Computed values

HSE06 hybrid DFT gives Fe₅Ni₆Al (Immm, orthorhombic) (+1.5% uniaxial strain along [001]) a theoretical Eg of 0.00 eV.
DFT (PBEsol) gives L10 MnGa (P4/mmm, tetragonal) (+1% uniaxial strain along [110]) (remark: not the ground state) a mean transverse strain ε_trans of -0.695 %.